compound	space group	system	method	remark	result
lanthanum gadolinium oxide La$_3$Gd$_5$O$_{12}$	I2$_1$2$_1$2$_1$	(101)-oriented surface, terminated by O over GdO, La$_2$O$_2$, GdO, O and GdO, from the bulk band edges	r2SCAN	-	conduction band minimum below the vacuum level 0.49 eV
C6H5Br3Se	C2/c	(021) surface, ending in H (out of HBr) over half a plane of C2H2Br2, H, C, C, Br (out of HBr) and H, from the bulk band edges	r2SCAN+rVV10	-	conduction band minimum below the vacuum level 4.75 eV
Cu$_2$Zn$_{0.875}$Mg$_{0.125}$SiS$_4$	Pmn2$_1$	statistically disordered mixed crystal	r2SCAN	-	enthalpy of mixing 0.6 meV/atom; regular solution parameter Ω 0.043 eV per shared site; calculated density 3.96 g cm⁻³; excess volume relative to Vegard's law 0.0 %
InTi4N3	P63/mmc	(0001) surface, ending in Ti over N and, on the other side, ending in In over Ti	r2SCAN	-	average surface energy 1.98 J m⁻²; average tensile surface stress (τ$_{11}$ + τ$_{22}$)/2 2.2 N/m
barium lutetium oxide Ba$_3$Lu$_2$O$_6$	I4/mmm	neutral missing barium atom, site 4e at 0 0 0.18, Ba-rich	r2SCAN	-	unrelaxed formation energy E$_f$ 9.33 eV
ZnInGeAs$_3$	Cm	carbon at the arsenic position, site 2a at 0.51 0 0.23, in the growth that favours it most	r2SCAN+rVV10 with HSE06 band edges	-	energy of formation for net charge 0 with the electron chemical potential at the VBM 2.42 eV; energy of formation for net charge -1 with the electron chemical potential at the VBM 2.46 eV
ZnSO$_4$	Cmcm	(112)-oriented surface, terminated by O over O	r2SCAN	-	shift of the outer O atoms toward the vacuum, relative to the slab midplane 0.20 Å
Ca-Cu-Al compound CaCu$_5$Al$_7$	Imm2	(110)-oriented surface, terminated by half a plane of Al over Al and Cu$_3$Al and, on the other side, terminated by half a plane of Al over CaCu$_2$Al$_2$	r2SCAN	-	average surface energy 1.38 J m⁻²; average tensile surface stress (τ$_{11}$ + τ$_{22}$)/2 0.8 N/m
yttrium oxide Y$_2$O$_3$	Ia$\bar{3}$	vacancy-assisted diffusion of substitutional beryllium on yttrium sites, bixbyite, charge state -4	HSE06	The guest and the vacancy have formal charges of one sign, so they may repel, and be kept together only by the definition	3D migration barrier 2.42 eV
ferroelectric orthorhombic HfO$_2$	-	vacancy–zirconium complex ($\mathrm{v_{Hf}}$–$\mathrm{Zr_{Hf}}$)	HSE06	Zr_Hf–v_Hf(0) has rearranged away from the named sites; the host may rearrange around Zr_Hf–v_Hf(0); Zr_Hf–v_Hf can rearrange into a lower defect; v_Hf(0) can rearrange into a lower defect; the host may rearrange around v_Hf(0); v_Hf can rearrange into a lower defect	binding energy of the complex (energy cost of separating the pair) for Fermi level at the host's own trapped hole's level 0.04 eV; binding energy of the complex (energy cost of separating the pair) for neutral pair from neutral constituents 0.04 eV
vanadium phosphide V$_2$P	Pnma	-	r2SCAN	-	formation energy per atom -0.87 eV per atom
tetragonal SnO	-	fluorine at the oxygen position, in the growth that favours it most	r2SCAN+rVV10 with HSE06 band edges	further charges may be stable	energy of formation for net charge +1 with the electron chemical potential at the VBM 0.29 eV; energy of formation for net charge 0 with the electron chemical potential at the VBM 0.55 eV
copper molybdenum sulfide Cu$_2$MoS$_4$	P$\bar{4}$2m	nitrogen at the sulfur position, in the growth that favours it most	r2SCAN+rVV10 with HSE06 band edges	-	energy of formation for net charge +1 with the electron chemical potential at the VBM 3.04 eV; energy of formation for net charge 0 with the electron chemical potential at the VBM 2.83 eV; energy of formation for net charge -1 with the electron chemical potential at the VBM 3.73 eV
copper magnesium oxide Cu$_2$MgO$_4$	I4$_1$/a	oxygen self-interstitial, in equilibrium with the phases into which the crystal would decompose	r2SCAN with HSE06 band edges	-	energy of formation for net charge +2 with the electron chemical potential at the VBM 0.44 eV; energy of formation for net charge +1 with the electron chemical potential at the VBM 1.12 eV; energy of formation for net charge 0 with the electron chemical potential at the VBM 2.13 eV
potassium silver fluoride KAgF$_4$	I4/mcm	(100)-oriented surface, terminated by 2 F over KAg	r2SCAN	-	mean in-plane tensile surface stress 0.0 N/m
yttrium molybdenum nitride YMoN$_3$	C2/c	(001)-oriented surface, terminated by N over 2 N, from the bulk band edges	r2SCAN	-	valence band maximum below the vacuum level 6.11 eV
GdAl$_x$Sc$_{1-x}$O$_3$ (x = 0.75)	Pnma	statistically disordered mixed crystal	r2SCAN	-	enthalpy of mixing 22.7 meV/atom; regular solution parameter Ω 0.604 eV per shared site; total spin moment per atom 0.00 μB per atom; calculated density 7.19 g cm⁻³; excess volume relative to Vegard's law 0.6 %
B-Ta2O5	C2/c	H on O's site, site 8f at 0.11 0.45 0.97	r2SCAN with HSE06 band edges	further charges may be stable	(+/0) thermodynamic transition level above the valence band edge 4.15 eV; (+/0) thermodynamic transition level below the conduction band edge 0.54 eV
CaMn(BO$_3$)$_2$	R$\bar{3}$	(10$\bar{1}$4)-oriented surface, terminated by O over O and B, from the bulk band edges	HSE06	-	valence band maximum below the vacuum level 8.33 eV
WMoF6	R-3	(01-12) surface, ending in 2 F over WMo, from the bulk band edges	r2SCAN+U	-	valence band maximum below the vacuum level 6.20 eV
benitoite-type BaSi$_4$O$_9$	-	nitrogen at the oxygen position, site 6k at 0.4 0.26 0.25, in the growth that favours it most	r2SCAN with HSE06 band edges	-	energy of formation for net charge +1 with the electron chemical potential at the VBM 2.14 eV; energy of formation for net charge 0 with the electron chemical potential at the VBM 2.45 eV; energy of formation for net charge -1 with the electron chemical potential at the VBM 4.56 eV
MgCN$_2$	R$\bar{3}$m	scandium at the magnesium position	DD-RSH-CAM	further charges may be stable	(+/-) thermodynamic transition level above the valence band edge 4.96 eV; (+/-) thermodynamic transition level below the conduction band edge 1.78 eV; (-/2-) thermodynamic transition level above the valence band edge 5.49 eV; (-/2-) thermodynamic transition level below the conduction band edge 1.24 eV; (2-/3-) thermodynamic transition level above the valence band edge 6.32 eV; (2-/3-) thermodynamic transition level below the conduction band edge 0.41 eV
Cu$_2$ZnSiSeS$_3$	Cm	(001)-oriented surface, terminated by half a plane of Cu over 2 S and, on the other side, terminated by half a plane of Cu over Se	r2SCAN	-	average surface energy 0.47 J m⁻²; average tensile surface stress (τ$_{11}$ + τ$_{22}$)/2 -0.2 N/m
Ca$_x$Mg$_{1-x}$O (x = 0.246)	Fm$\bar{3}$m	statistically disordered mixed crystal	r2SCAN	-	average nearest-neighbor distance d(Ca–O) 2.28 Å; average nearest-neighbor distance d(Mg–O) 2.16 Å